| crystal | space group | system | theory | remark | result |
|---|---|---|---|---|---|
| SnSi3 | P-4m2 | +3% biaxial strain in the (001) plane, other dimensions held | PET-OMat-S (machine-learned potential) | without LO-TO splitting | ω_max(Γ) 410 cm^-1 |
| LuNi2B2C | I4/mmm | +1.5% biaxial strain in the (001) plane | CHGNet 0.3.0 (machine-learned potential) | - | V/N 10.6 Å3/atom |
| Bi3SbTe6 | R3m | - | r²SCAN+rVV10 | - | computed minimum vertical band gap 0.537 eV |
| Cd6S3SeTe2 | P3m1 | - | PET-OMat-S (machine-learned potential) | - | softest optical mode frequency at q = 0 (negative if unstable) 10.46 cm^-1 |